Calculated properties

| Crystal | System | Method | Remark | Result |
|---|---|---|---|---|
| [Ce(H2O)8]3+ + C3H6NO3- = [Ce(C3H6NO3)(H2O)6]2+ + 2 H2O (aqueous) | ligand, in any protonation state: L-serinate | PBE0-D3(BJ)/SMD//B3LYP-D4 with 12 explicit outer waters | the same calculation in ωB97M-V/SMD missed its lab check; the method's mean absolute error on like measurements is 3.3 log units | binding constant expressed as log10 K at 25 °C 7.1 |
| zincblende GaAs | C-Li pair (C_As–Li_i), charge 0, C3v symmetry, local vibrational mode: the 4th highest of 4 | r2SCAN | - | ω_harm 367 1/cm; ω_harm (⁶Li substituted for ⁷Li at the defect Li) 391 1/cm |